Simulation summary

| compound | space group | case | functional | remark | result |
|---|---|---|---|---|---|
| In-Ga-O in the amorphous phase (In:Ga at. ratio 2:1) | - | O atom (bonded to 3 In and 1 Ga; 2.72 Å from the defect) at interstitial H (charge -1; as H on metal; nearest metals In at 1.9 Å, In at 2.0 Å, In at 2.4 Å, Ga at 2.7 Å and Ga at 3.2 Å) | HSE06 on r2SCAN geometries | such values missed their lab check; a learned potential made the glass; usually not the lowest form at this charge | ¹⁷O quadrupole coupling C_Q (eQV_zz/h) -3.69 MHz |
| bimolecular gas-phase addition step HCHO + WO2Cl2 → W(HCOO)(OH)Cl2 | - | - | r2SCAN-D4//ωB97X-D3(BJ) | not checked against measurements; strong spin-orbit coupling is left out | enthalpy change of the reaction at 298 K 55.2 kJ mol⁻¹ |
| hydroxylated (-111) surface of monoclinic ZrO2, with 4.5 bridging OH groups per nm² | - | reaction [C2H5O]* + Hf(NMe2)4 → NMe2* + [C2H5O]Hf(NMe2)3 (Hf(NMe2)4 = tetrakis(dimethylamido)hafnium) at a full inhibitor layer of ethanol (bound by EtOH + OH* → C2H5O* + H2O; 4.5 per nm²), 1.33 nm² cell, gas at 10 Pa | transition-state theory on optB88-vdW//r2SCAN+rVV10 | not checked against measurements; from a constrained structure, not a true saddle; other bonds change too; with estimated vibrations | log10(k_rev/s⁻¹) at 250 °C 5.4 |
| Al,Ti-codoped polar orthorhombic (Pca2_1) HfO2 with Al on 12.5% and Ti on 6.25% of the cation sites and compensating vacancies on 3.12% of the O sites | - | stress-free, one quasi-random Hf26Al4Ti2O62 cell, single domain, axis 1 the long one and 3 along the polarization as counted from fluorite | r2SCAN | not checked against measurements; the polar phase is strongly distorted | second-order elastic constant C11 232 GPa; second-order elastic constant C22 371 GPa; second-order elastic constant C33 348 GPa; second-order elastic constant C23 124 GPa; second-order elastic constant C13 51 GPa; second-order elastic constant C12 111 GPa |
| amorphous InGaZnO_x (In/Ga/Zn molar ratio 1/3/6) | - | Zn atom (with a share of the trapped electrons; neighbours O at 1.97, 2.00 and 2.01 Å; nearest metal Zn at 2.60 Å; 3.12 Å from the defect) at an O vacancy holding one H (charge -1; as H on metal; the missing O was bonded to 1 Ga and 3 Zn; nearest metals Ga at 1.7 Å, Zn at 2.0 Å, Zn at 2.7 Å, Zn at 3.1 Å and Zn at 3.2 Å) | LAK on r2SCAN geometries | such values missed their lab check; a learned potential made the glass; it may ionize in a larger cell; metals trap two of the electrons, and in HSE06 such forms are almost never as stable as charge +1 | QCC C_Q for Zn-67 -8.7 MHz; ηQ 0.47 |
| gas-phase dissociative electron attachment e⁻ + HfMe(NMe2) → Hf(NMe2) + CH3⁻ | - | - | r2SCAN-D4//ωB97X-D3(BJ) | not checked against measurements; the spin-orbit correction may lower a closed shell slightly too much | 0 K thermochemical threshold energy 3.08 eV |
| CoAl | Pm-3m | O trapped at a vacancy of Co, O next to 1 Co and 4 Al, including the vacancy's formation, O taken from H2O with release of H2, removed Co referred to the pure element | r2SCAN+rVV10 on rescaled r2SCAN geometries | not checked against measurements; run without spin, though r2SCAN would give the crystal moments | solution energy without ZPE correction 1.44 eV; impurity solution energy after r2SCAN zero-point correction 1.21 eV |
| O-deficient site (V_O) with added H close to the a-Al2O3/a-InGaZnO4 interface | - | 0.2 Å into the amorphous InGaZnO4 from interface 1 | r2SCAN | one site in one model; a lower structure may be missing; the passivant doesn't stay bonded at the defect; its depth differs with its charge; includes a wider rearrangement of the stack; not checked against measurements | H binding energy relative to interstitial H 4.7 Å into a-InGaZnO4, positive if bound, EF at the VBM of a-InGaZnO4 -0.40 eV; binding energy of H relative to interstitial H at 4.7 Å into the amorphous InGaZnO4, positive for bound, EF at the a-InGaZnO4 midgap -0.40 eV; binding energy versus interstitial H 4.7 Å into amorphous InGaZnO4, positive if bound, n-type limit with EF at the a-InGaZnO4 CBM -0.40 eV |
| otherwise clean silicon(001)-2×1, strained by +1.5% in-plane | - | reaction SiH2* → SiH* + H* (decomposition of an adsorbed fragment; the group's H moves to a surface Si atom that is bonded to its site) bridging neighbouring atoms of two dimers in one row (Si and Si), 2.44 nm² cell | rev-vdW-DF2//r2SCAN+rVV10 | not checked against measurements; a bare dimer is flat rather than buckled in some state; a state with two lone dangling bonds may have a lower, spin-polarized form; on this stretched face a flat dimer may be lower | energy change of the reaction 0.13 eV |
| single Rh adatom on chlorinated monoclinic HfO2(-111), with 2.3 terminal Cl and 6.9 bridging Cl per nm² | - | including any reaction with the surface | rev-vdW-DF2 | the same calculation in r2SCAN+rVV10 missed its lab check; may include a change of the surface itself; it reacts with the surface, and a lower structure may well be missing | adatom binding energy Eb, free-atom reference (positive = bound) 3.55 eV |
| CaTiO3 in the perovskite structure with 3 Y and 3 Al substituting for Ca and Ti, respectively, per 8 f.u. | - | one quasi-random cell, stress-free, space group P1, pseudocubic axes a ≤ b ≤ c | PBEsol | not checked against measurements | cell length a 3.751 Å; unit cell parameter b 3.766 Å; lattice parameter c 3.778 Å; Vf.u. 53.35 Å^3 |
| F on O's site in amorphous InGaZnO4 of low density (5.24 g/cm³) | - | at an O site originally bonded to Zn at 2.02 Å, Zn at 2.04 Å, In at 2.22 Å, In at 2.23 Å | HSE06 | a learned potential made the glass; not checked against measurements; one site in one model | Ec − ε(+/−) -0.52 eV |